Simulation summary

r2SCAN meta-GGA run on cubic NaClO₃ finished: net magnetic moment μ = 0.00 μ_B/atom
vdW-DF-cx run on Sn₂SrAs₂ (space group R3̄m) finished: net magnetic moment μ = 0.00 μ_B/atom
optB86b-vdW run on TiOI₂ (space group Imm2) finished: net magnetic moment μ = 0.00 μ_B/atom
r²SCAN+rVV10 run on RuGaAl (space group P4/mmm) finished: net magnetic moment μ = 0.00 μ_B/atom